Calculated properties

## H-covered Si0.5Ge0.5(100)-(2×1) in which both atoms of every dimer carry one H each, B2H6 adsorbed, cell footprint 1.22 nm²
r²SCAN+rVV10 results
remark: one random arrangement of the alloy
closest H···Ge contact, H of the molecule to Ge of the surface: 3.23 Å